Simulation summary

* orthorhombic Ba₃LaO₄ (Pmn2₁): r²SCAN nearest neighbours (La–O) 2.31 Å, nearest neighbours (Ba–O) 2.63 Å
* tetragonal iron trialuminide (P4₂/mnm): HSE06 with spin–orbit coupling undoped Seebeck coefficient (300 K) 367 μV/K, undoped Seebeck coefficient (600 K) 251 μV/K, undoped Seebeck coefficient (900 K) 196 μV/K
* ZrCrB (P4/nmm): r²SCAN with spin–orbit coupling magnetic anisotropy constant 0.032 MJ/m³, magnetic anisotropy energy 0.0078 meV per magnetic atom
* tetragonal MoFeCo₆ (P4/mmm): r²SCAN with spin–orbit coupling orbital moments (spins along c, Mo) 0.011 μB, orbital moments (spins along c, Fe) 0.052 μB, orbital moments (spins along a, Mo) 0.005 μB, orbital moments (spins along a, Fe) 0.051 μB
* cubic Ru₂MnGe (Fm3̄m): r²SCAN with spin–orbit coupling orbital moments (spins along [1 1 −1], Mn) 0.034 μB, orbital moments (spins along [1 −1 0], Mn) 0.032 μB
* tetragonal Ni₂IrAu (P4/mmm): r²SCAN with spin–orbit coupling magnetic anisotropy constant -6.26 MJ/m³, magnetic anisotropy energy -0.69 meV per magnetic atom
* tetragonal CaPtCuSi₂ (I4̄m2): r²SCAN field gradient Vzz (Pt) -2.25 ×10²¹ V/m², field gradient's asymmetry (Pt) 0.00
* orthorhombic yttrium oxide nitrate (Pcca), absolute temperature 300 K: r²SCAN+rVV10 median speed (heat carriers along the best direction) 2.4 km/s, median lifetime (heat carriers along the best direction) 2.4 ps
* monoclinic Ca₂Ge₃O₈ (C2/m), native oxygen interstitial: r²SCAN with HSE06 band edges transition level above valence band (+2/+1) 0.77 eV
* tetragonal SrBiS₂F (P4/nmm), sulfur-on-fluorine antisite defect, at the chemical potential limit most favorable to the defect: r²SCAN+rVV10 with HSE06 band edges (remark: By its imaginary polar vibration the perfect crystal would distort at 0 K, and these numbers are for the undistorted form) formation energy with Fermi level at valence band top (charge 0) 2.85 eV
* orthorhombic TlAlSiO₄ (Pnma), titanium at the aluminum position, at the chemical potential limit most favorable to the defect: r²SCAN with HSE06 band edges (remark: further charges may be stable) formation energy with Fermi level in mid gap -0.49 eV
* monoclinic La₃AuC (C2/m): r²SCAN plasma frequency 1.69 eV, rms Fermi velocity 2.07 ×10⁵ m/s, resistivity times mean free path 38.6 ×10⁻¹⁶ Ω m², lowest plasma frequency 1.55 eV, highest plasma frequency 1.79 eV, resistivity times mean free path along best axis 35.0 ×10⁻¹⁶ Ω m²
* tetragonal BaMg₂Pb₂ (P4/nmm), electrons as charge carriers: HSE06 with spin–orbit coupling Seebeck coefficient at 900 K (doping 1e+21 per cm³) -18 μV/K
* orthorhombic HfCuAu₂ (Pmmn): r²SCAN field gradient Vzz (Au) 9.33 ×10²¹ V/m², field gradient's asymmetry (Au) 0.16, quadrupole coupling size (Au) 123 MHz, highest NQR line (Au) 61.9 MHz
* monoclinic AgMgPdF₆ (C2/c): r²SCAN shifted to the HSE06 gap refractive index at 589 nm 1.44, birefringence at long wavelengths 0.281, birefringence at 589 nm 0.985
* rhombohedral BaHgCr₂O₈ (R3̄): r²SCAN quadrupole coupling size (Hg) 11.4 MHz, highest NQR line (Hg) 5.68 MHz
* orthorhombic CaB₄S₇ (Pmn2₁), native boron interstitial: HSE06 (remark: further charges may be stable) transition level above valence band (-1/-3) 3.10 eV, transition level below conduction band (-1/-3) 0.68 eV
* monoclinic trivanadium heptaoxide (P2₁): r²SCAN+U effective density of valence states at 300 K 2.5e+20 per cm³, distance to the next valence band of its spin 0.30 eV, distance to the valence top of the other spin 1.36 eV
* cubic MnIr₂Zn (Fm3̄m): r²SCAN with spin–orbit coupling magnetic anisotropy constant 22.5 MJ/m³, magnetic anisotropy energy 7.6 meV per magnetic atom
* Rh on an InGaAs₂ (001) substrate: r²SCAN interface energy 0.09 J/m²
* monoclinic TiV₄Cr (P2₁/m): r²SCAN with spin–orbit coupling orbital moments (spins along [1 0 −0.88], Ti) -0.006 μB, orbital moments (spins along [1 0 −0.88], Cr) -0.011 μB, orbital moments (spins along [1 0 0.58], Ti) -0.006 μB, orbital moments (spins along [1 0 0.58], Cr) -0.013 μB
* a-AlO₁.₂₉N₀.₁₄ in contact with InP: r²SCAN (remark: a learned potential made the glass; this method failed its lab check) insulator density 3.122 g/cm³, insulator's optical permittivity 2.936
* orthorhombic La₂CoN (Immm): r²SCAN with spin–orbit coupling magnetic anisotropy constant 0.22 MJ/m³, magnetic anisotropy energy 0.13 meV per magnetic atom
* orthorhombic LaIrZn₃ (Cmcm): r²SCAN quadrupole coupling size (Ir) 526 MHz, highest NQR line (Ir) 263 MHz
* cubic Cu₃TaS₄ (110) on cubic BP (110): r²SCAN+rVV10 work of separation 0.86 J/m², interface dipole 1.21 eV
* hexagonal SrIn₂N₂ (P6₃/mmc), hole carriers: HSE06 with spin–orbit coupling Seebeck coefficient at 600 K (doping 1e+21 per cm³) 73 μV/K
* VNi2B4 (Immm): r²SCAN least unscreened plasma energy over polarisations 2.52 eV
* 1L-PbI₂/1L-PtTeS: r²SCAN+rVV10 with HSE06 band edges electron barrier from the lower sheet into the upper 0.848 eV
* monoclinic Sc₃PtGa₃ (C2/m): r²SCAN field gradient Vzz (Pt) 20.3 ×10²¹ V/m², field gradient's asymmetry (Pt) 0.17
* orthorhombic RbNaAu₂Se₂ (Amm2), 197Au Mössbauer spectrum: r²SCAN+rVV10 quadrupole splitting (Au) -4.84 mm/s, field gradient Vzz (Au) -45.6 ×10²¹ V/m², field gradient's asymmetry (Au) 0.04
* rutile titania (P4₂/mnm), r2SCAN-optimized structure: G0W0 from PBE calculated band gap 3.22 eV [lab value: band gap 3.0 eV (rutile, direct)]
* orthorhombic HfGeTe₄ (Cmc2₁): HSE06 with spin–orbit coupling undoped Seebeck coefficient (a, 300 K) -290 μV/K